{"compound": "hafnium oxide (HfO2)", "space_group": "Pca21", "system": "hydrogen–tantalum defect pair (H_i–Ta_Hf), C1 geometry, q = -1", "method": "RPBE at r2SCAN's lattice", "length of the defect's H-Ta bond [Å]": 1.827}